Computed values

* monoclinic HfO2 (space group P21/c), La on Hf's site next to Lu on Hf's site, charge -1, spin 1/2, about C1 symmetry, nucleus: Hf with 7 O at 2.01 to 2.32 Å, 2.07 Å from the atom with the most spin: r2SCAN on HSE06 geometries (remark: this charge is never the stable one) net spin on the atom (in its Voronoi cell) -0.013 electrons
* adsorbed Cl2 on an unsupported WS2 monolayer, undissociated, 0.72 molecules/nm²: HSE06-D3//r2SCAN+rVV10 (remark: not checked against measurements) adsorption energy (negative if bound) -0.31 eV
* perovskite BaZrO3 with 1 Ba replaced by La and 1 O by N in a supercell of 8 formula units, most stable configuration found, fully relaxed cell, C2 symmetry: HSE06 on r2SCAN+rVV10 geometries (remark: not checked against measurements) calculated band gap 3.86 eV
* a-InGaZnO4 (cooling rate 3 K/ps), H atom (neighbours In at 1.78 Å (which has 5 O), In at 2.03 Å (4 O); nearest O at 2.54 and 2.55 Å) at an O vacancy with one H 3.6 Å away (charge -1; as H on metal; the missing O was bonded to 2 In and 1 Zn; the metals nearest to the vacant site are Zn at 1.4 Å, Ga at 1.5 Å, In at 2.4 Å, Zn at 2.9 Å and Zn at 3.5 Å): r2SCAN (remark: such values missed their lab check, which had only other elements; a learned potential made the glass; metals trap two of the electrons, and in HSE06 such forms are almost never as stable as charge +1) quadrupole coupling C_Q of ²H 0.052 MHz, field-gradient asymmetry η 0.48
* AlN in the flat-layer P6_3/mmc-type hexagonal structure (planarity imposed), with Sr on 4.17% and Ge on 4.17% of cation sites, cell and ions relaxed to zero stress, single Al44Sr2Ge2N48 SQS cell: r2SCAN+rVV10 effective coordination number of N 4.4, mean bond length of N 1.951 Å
* Al vacancy near the SiO2/polar-Al0.25Ga0.75N interfaces, interface 1, metal-polar (0001) surface of Al0.25Ga0.75N adjoining SiO2: site 5.9 Å within Al0.25Ga0.75N, bonded to 4 N: HSE06 (remark: one site in one model; this method missed its lab check) isotropic N-14 hyperfine coupling of the atom with the most spin (charge state -2) 34.2 MHz
* the aqueous cleavage of the In-O bond of InF2(H2O)-OIn(OH)2(H2O) (a cluster model of In2O3) by F⁻, 3 further explicit waters, etchant at 1 mol/L, a path on which the metal first binds the new group: ωB97M-V/SMD//B3LYP-D4 (remark: this method missed its lab check; includes the metal's uptake of water; the metal may hold too few waters; forms with a further bridge, which can be much lower, were left out) electronic energy of the reactant complex relative to the separated reactants -158.8 kJ/mol
* 4H-silicon carbide, complex of a F-on-C substitution and an Al-on-Si substitution (F_C–Al_Si), 4H polytype, +2 charge state, at the C site with 4 Si neighbors at 1.89 Å and the Si site with 4 C neighbors at 1.89–1.90 Å: r2SCAN (remark: such values missed their lab check) initial-state C 1s binding-energy shift from the perfect crystal (one atom 2.3 Å from the defect's centre) 0.13 eV, initial-state C 1s binding-energy shift from the perfect crystal (one atom 2.4 Å from the defect's centre) 0.12 eV, initial-state C 1s binding-energy shift from the perfect crystal (one atom 2.5 Å from the defect's centre) 0.22 eV, initial-state Si 2p binding-energy shift from the perfect crystal (one atom 2.5 Å from the defect's centre) 1.83 eV, initial-state Si 2p binding-energy shift from the perfect crystal (one atom 2.8 Å from the defect's centre) 1.76 eV, initial-state Si 2p binding-energy shift from the perfect crystal (one atom 2.9 Å from the defect's centre) 0.77 eV
* exposed (100) plane of delta-phase ZnCl2, ligand transfer Cl* + Hacac → acac* + HCl, which hands acac to a top Zn atom (originally bonded to 4 Cl), lateral cell area of 1.82 nm²: RPBE//r2SCAN+rVV10 (remark: not checked against measurements; the product has a lower form) reaction energy (from the separated reactants to the separated products) 1.48 eV, desorption energy of the gaseous product -0.28 eV
* amorphous In-Ga-Zn oxide (In:Ga:Zn = 1:1:2), O atom (bonded to 2 In, 1 Ga and 1 Zn; 2.92 Å from the defect) at interstitial H (charge -1; as H on metal; nearest metals Zn at 1.8 Å, Zn at 1.8 Å, Zn at 2.5 Å, Zn at 2.7 Å and In at 3.0 Å): HSE06 on r2SCAN geometries (remark: such values missed their lab check; a learned potential made the glass; usually not the lowest form at this charge) quadrupole coupling C_Q of ¹⁷O 2.89 MHz
* amorphous In-Ga-Zn-O (In:Ga:Zn = 3:2:1), In atom (bonded to 5 O; to 6 O without the defect; 3.96 Å from the defect) at interstitial H (charge +1; as a hydroxyl; nearest metals Ga at 2.4 Å, In at 2.6 Å, Ga at 2.7 Å, Ga at 3.1 Å and Ga at 3.2 Å): r2SCAN (remark: such values missed their lab check, which had only other elements; a learned potential made the glass; includes a lasting rearrangement of the glass) quadrupole coupling C_Q of ¹¹⁵In 409 MHz, field-gradient asymmetry η 0.43
* the reaction CH3CH(CH3)OH* → CH3C(CH3)OH* + H* on Ir(111) precovered with 2.5 Me-amd per nm², 1.61 nm² cell, Me-amd: N,N'-dimethylacetamidinate: r2SCAN+rVV10//rev-vdW-DF2 (remark: the same calculation in rev-vdW-DF2 missed its lab check on clean surfaces' barriers; any barrier to entering the layer is left out) energy of the transition state relative to the gas-phase reactant 0.03 eV
* the transition state of the gas-phase ligand exchange Ru(EtCp)(dmpd) + AlCl3 → Ru(dmpd)Cl + Al(EtCp)Cl2, singlet path, step 1 of 2; dmpd: 2,4-dimethylpentadienyl: ωB97X-D3(BJ) Ru-C distance (bond that the reaction breaks) 2.15 Å, Ru-C Mayer bond order (bond that the reaction breaks) 1.48, Al-Cl distance (bond that the reaction breaks) 2.16 Å, Al-Cl Mayer bond order (bond that the reaction breaks) 0.88, Ru-Cl distance (bond that the reaction forms) 2.82 Å, Ru-Cl Mayer bond order (bond that the reaction forms) 0.26
* adsorbed SiH3SiH2 on Ru(10-15) with preadsorbed Si at 5.9 atoms/nm², simulation cell of 1.35 nm² in the surface plane: optB88-vdW//rev-vdW-DF2 (remark: the same calculation in rev-vdW-DF2 missed its lab check on clean surfaces; an adsorbate has partly split; an adsorbed state may be short-lived; the clean surface was searched harder than the layer) change in adsorption energy from the clean surface (positive if weaker) 0.36 eV
* ordered Hf0.5Zr0.5O2 (space group Pc), complex of an Y-on-Zr substitution and an Y-on-Hf substitution (Y_Zr–Y_Hf), alloy with ordered site occupancies, energetically preferred defect structure taken separately for each charge: HSE06 (remark: the pair may not be bound; its two charges lie on unlike sites or axes; not checked against measurements) transition level above valence band (0/-2) 0.92 eV, pressure coefficient of the transition level's height above the valence band (0/-2) -10 meV/GPa, pressure coefficient of the transition level's depth below the conduction band (0/-2) 21 meV/GPa
* ligand-exchange pathway from TiI4 + In(CH3)3 to Ti(CH3)I3 + In(CH3)2I in the gas phase: PBE0-D3(BJ)//ωB97X-D3(BJ) (remark: not checked against measurements) reaction enthalpy at 298 K -29.1 kJ/mol
* C-type yttria, complex of a H interstitial defect and a Zr-on-Y substitution (H_i–Zr_Y), charge -1, spin 1/2, on the Y site with 6 O at a mean 2.28 Å, about C1 symmetry, nucleus: O with 1 Zr at 2.15 Å and 3 Y at 2.26 to 2.36 Å, 2.15 Å from the atom with the most spin: HSE06 principal ¹⁷O hyperfine value (smallest in size) -3.80 MHz, principal ¹⁷O hyperfine value (middle in size) -3.92 MHz, principal ¹⁷O hyperfine value (largest in size) -15.4 MHz, core-polarization part of the isotropic ¹⁷O hyperfine coupling 2.04 MHz
* In-Ga-O in the amorphous phase (In:Ga at. ratio 1:5), O atom (bonded to 1 In and 2 Ga; 2.34 Å from the defect) at an O vacancy (charge +2; the missing O was bonded to 1 In and 2 Ga; nearest metals Ga at 2.4 Å, Ga at 2.6 Å, In at 2.6 Å, In at 3.0 Å and Ga at 3.1 Å): r2SCAN (remark: not checked against measurements; a learned potential made the glass; includes a lasting rearrangement of the glass; without the cell's charged background, about 0.2 eV higher per unit of positive charge; with the core hole its sign may differ) initial-state O 1s binding-energy shift (relative to its element's mean in the defect-free film) 0.61 eV, initial-state O 1s binding-energy shift (relative to the same atom without the defect) 0.62 eV
* glassy GeS2, one Cl2 molecule, single-cell bottleneck, center-to-nearest-atom distance 2.29 Å in the pristine glass, closest approach 2.82 Å between Cl and S: rev-vdW-DF2 on r2SCAN+rVV10 geometries (remark: not checked against measurements; a learned potential made the glass; for the intact gas, which may also react with the glass) barrier to permeation (highest point of the easiest path through the glass, relative to the free gas) 0.97 eV, barrier to diffusion (highest point of the easiest path through the glass, relative to the lowest site) 1.55 eV
* bare 2×2-reconstructed Si(111) containing adatoms and rest atoms, following bromine adsorption to 2.6 × 10¹⁴ cm⁻², reaction 1/2 Br2(g) → Br(surface), lateral cell area of 1.53 nm²: r2SCAN+rVV10 (remark: this method missed its lab check on metals) mean reaction energy (from zero up to this coverage) -2.45 eV, mean reaction energy (from 1.3 per nm² up to this coverage) -2.48 eV
* Si2Cl6 adsorbed on the Ni/Si-terminated (111) surface of NiSi precovered with 1.9 dmap per nm², 1.54 nm² cell, dmap: 1-dimethylamino-2-propoxide: RPBE//rev-vdW-DF2 (remark: the same calculation in rev-vdW-DF2 missed its lab check on clean surfaces; the layer has a lower arrangement that the search missed) adsorption energy (negative if bound) 0.42 eV
* Ga-Zn-O in the amorphous phase (Ga:Zn at. ratio 5:1), Ga atom (with a share of the trapped electrons; neighbours O at 1.84, 1.93 and 2.10 Å; nearest metal Ga at 2.49 Å; 1.67 Å from the defect) at an O vacancy (charge 0; the missing O was bonded to 3 Ga; nearest metals Ga at 1.2 Å, Ga at 1.7 Å, Ga at 2.6 Å, Ga at 3.1 Å and Ga at 3.1 Å): LAK ΔSCF on r2SCAN geometries (remark: not checked against measurements; a learned potential made the glass; includes a lasting rearrangement of the glass) core-level Ga 2p binding-energy shift (relative to its element's mean in the defect-free film) -0.21 eV
* slab model of the orthorhombic Pca21 ZrO2 (101) surface (free-standing, 8 cation layers), top and bottom surfaces each with 3 NH replacing oxygen per 37 Å² cell, polar direction c: r2SCAN+rVV10 (remark: the same calculation in HSE06 missed its lab check; it may have no barrier to the lower form; sensitive to the arrangement of H; only metastable; the k-mesh can miss a band edge) ionisation energy (from the bulk band edge, polarization's positive face) 5.10 eV, ionisation energy (from the bulk band edge, polarization's negative face) 6.64 eV
* dimolybdenum carbide (space group Pbcn), F_i diffusion, transport along [100], the axis of lowest mobility: r2SCAN+rVV10 + harmonic transition-state theory on rescaled r2SCAN geometries and vibrations (remark: not checked against measurements) log10 of the diffusivity in m²/s (100 °C) -33.5, log10 of the diffusivity in m²/s (400 °C) -21.7, log10 of the diffusivity in m²/s (800 °C) -16.3, activation energy of diffusion (Arrhenius slope at 400 °C) 1.95 eV, log10 of the diffusion prefactor D0 in m²/s (400 °C) -7.1
* sapphire (aluminum oxide), complex of an Y-on-Al substitution and a C-on-O substitution (Y_Al–C_O), charge +1, spin 1/2, about C1 symmetry, nucleus: Y with 6 O at 2.06 to 3.06 Å and 1 C at 2.49 Å, part of the defect, 2.49 Å from the atom with the most spin: PBEsol on HSE06 geometries (remark: a lower, rearranged state exists; the isotropic part lacks core polarization) isotropic ⁸⁹Y hyperfine coupling a -19.4 MHz, axial ⁸⁹Y hyperfine coupling b (A∥ = a + 2b) -4.63 MHz
* a single Ru adatom on Ta(110) with Mg in a quarter of its top layer: r2SCAN+rVV10 (remark: the adatom is metastable, as it's lower once it enters or rearranges the surface; the added element's arrangement is assumed) energy change on exchange with a surface atom -1.679 eV
* amorphous In-Ga-Zn-O (In:Ga:Zn = 1:4:1), Ga atom (bonded to 4 O; 2.64 Å from the defect) at an O vacancy (charge +2; the missing O was bonded to 1 In and 2 Ga; nearest metals Ga at 2.1 Å, In at 2.1 Å, Ga at 2.6 Å, Ga at 3.0 Å and In at 3.5 Å): r2SCAN (remark: such values missed their lab check; a learned potential made the glass) quadrupole coupling C_Q of ⁷¹Ga 27.1 MHz, field-gradient asymmetry η 0.52
* the reaction Al(CH3)3* → Al(CH3)2* + CH3* on Al-terminated Al3Ta(110) precovered with 5.7 I per nm², 1.4 nm² cell: harmonic transition-state theory on optB88-vdW//rev-vdW-DF2 (remark: the same calculation in rev-vdW-DF2 missed its lab check on clean surfaces' barriers; any barrier to entering the layer is left out; only an estimate, as no saddle converged) log10 of the reaction probability per collision from the gas (300 °C, if the layer doesn't block it) -2.5
* 2H-MoSe2 (P63/mmc) with a substitutional Re_Mo density of 6.7×10²⁰ cm⁻³ (4.17% of the Mo sublattice), layered crystal in bulk form, neutral dopant superlattice, r2SCAN+rVV10 cell parameters of the undoped host, SOC excluded: r2SCAN on r2SCAN+rVV10 geometries (remark: not checked against measurements) shift of the valence band edge on doping (aligned at the host's cores) -0.035 eV, spectral weight kept by the valence band edge 99 %, share of the valence band edge on Re 2.2 %
* Ga-Zn-O in the amorphous phase (Ga:Zn at. ratio 1:2), O atom (bonded to 2 Ga and 2 Zn at 1.88 to 2.11 Å), quenched structure 4, no defects: HSE06 on r2SCAN geometries (remark: such values missed their lab check; a learned potential made the glass) quadrupole coupling C_Q of ¹⁷O -3.40 MHz
* bilayer of PtSSe (S-Pt-Se from the bottom) in AbC AcB stacking, bottom-up stacking notation, uppercase anions: LDA (remark: not checked against measurements) valence band maximum relative to the vacuum above -4.926 eV, conduction band minimum relative to the vacuum above -4.367 eV
* reaction MoO2Br2* + SiCl3* → MoO2Br* + SiBrCl3* on Mo/Si-terminated tetragonal MoSi2(110): RPBE//rev-vdW-DF2 (remark: this method puts whole depositions too far uphill) reaction energy (each species adsorbed separately) 0.43 eV